Simulation summary

When a Se monovacancy in CdAlAsSe [R3m] is calculated with r2SCAN+rVV10 with HSE06 band edges, the charge-state transition level (+2/0) referenced to the VBM is 0.39 eV and the charge-state transition level (+2/0) under the CBM is 1.61 eV.

When Mg vacancy in orthorhombic MgSiN2 [Pna21] (in the growth that favours it most) is calculated with r2SCAN with HSE06 band edges (remark: further charges may be stable), the energy of defect formation with the Fermi level at the gap centre is 2.56 eV.

When a La4Bi2S9(100) slab [Pnma] (half a layer of S termination above S, La, BiS, Bi, S, S, S, S, La, La, La, S, S, S, S, La, La, La, S, S, S, S, Bi, BiS, La, S, 2 S and S, from the bulk band edges) is calculated with r2SCAN+rVV10, the E_vac − E_VBM is 5.81 eV.

We ran DFT-HSE06 on K on Ba's site in cubic BaF2 [Fm-3m] (remark: further charges may be stable) and found that its charge-state transition level (0/-1) referenced to the VBM is 1.13 eV and its charge-state transition level (0/-1) under the CBM is 7.63 eV.

When a LiTbSe2(10-14) slab [R-3m] (LiTbSe2 termination above LiTbSe2) is calculated with DFT-r2SCAN, the Se surface-atom displacement along the outward normal, referenced to the slab center is 0.05 angstrom, the Tb surface-atom displacement along the outward normal, referenced to the slab center is -0.16 angstrom and the Li surface-atom displacement along the outward normal, referenced to the slab center is -0.18 angstrom.

We ran DFT-HSE06 on a SrAg2S2(10-11) slab [P-3m1] (Ag termination above S, from the bulk band edges) and found that its electron affinity is 3.25 eV.

When P_i diffusion in rhombohedral lithium tantalate [R3c] (q = +5) is calculated with DFT-HSE06 (remark: In r2SCAN a form with the displaced host atom further from the guest, or the host further rearranged, lies up to 1.1 eV below the lowest compact form; The lowest form's or the saddle's largest moves, in the smaller cell and then in HSE06, add up to over 0.8 Å, so HSE06's value is less sure), the migration barrier for 3D percolation is 2.45 eV.

We ran DFT-r2SCAN on a Heusler Co2TiSn(100) slab (half a layer of Co termination above TiSn) and found that its Co surface-atom displacement along the outward normal, referenced to the slab center is -0.23 angstrom.